DFT results

the reaction Mo((CH3)3CN)2(N(CH3)2)2(g) + 6 N2H4(g) → Mo(s) + 12 HCN(g) + 21 H2(g) + 2 N2(g)
functional: r2SCAN+rVV10//rev-vdW-DF2
remark: this method missed its lab check, putting depositions too far uphill
E_elec(products) − E_elec(reactants): 22.71 eV
thermodynamic driving force as ΔG of reaction at 200 °C, each gas at 1 bar: -0.87 eV
thermodynamic driving force as ΔG of reaction at 300 °C, each gas at 1 bar: -4.65 eV
thermodynamic driving force as ΔG of reaction at 400 °C, each gas at 1 bar: -8.49 eV

reaction Ru(CH3)Cp(CO)2(g) + 16 O3(g) → Ru(s) + 6 CO2(g) + 2 CO(g) + 16 O2(g) + 4 H2O(g)
functional: rev-vdW-DF2
remark: this method missed its lab check, putting depositions too far uphill
E_elec(products) − E_elec(reactants): -52.95 eV
thermodynamic driving force as ΔG of reaction at 200 °C, each gas at 1 bar: -60.27 eV
thermodynamic driving force as ΔG of reaction at 300 °C, each gas at 1 bar: -61.83 eV
thermodynamic driving force as ΔG of reaction at 400 °C, each gas at 1 bar: -63.36 eV